Compound & Symmetry & Theory & Elastic stiffness constant C44 [GPa] & Isotropic Poisson ratio (VRH) & Longitudinal sound velocity v_l (polycrystalline) [km/s] & Transverse wave speed c_T in a polycrystalline solid [km/s] & Θ_D (elastic) [K] \\
\hline
ordered Hg0.5Zn0.5S0.5Se0.5 & R3m, no. 160 & MACE-MPA-0 (machine-learned potential) & 16.07 & 0.337 & 3.555 & 1.762 & 200.5 \\